{"formula": "FeHf3Sb3Zr2", "sg": "P-62m, hexagonal", "xc": "r²SCAN+rVV10", "formation energy [eV/atom]": -0.59}
{"formula": "Ag2BS3Tl", "sg": "Pmmn, orthorhombic", "xc": "r2SCAN meta-GGA", "formation energy [eV/atom]": -0.35}